Computed values

crystal, symmetry, system, theory, remark, electron band mass [m_0]
C2HfSi, "R3m, No. 160", "biaxially strained by +2.4% in the (0001) plane, cell otherwise fixed", DFT-PBE, doubtful, 0.68
BeCd2SeTe2, "I-4m2, No. 119", -, WC, -, 0.10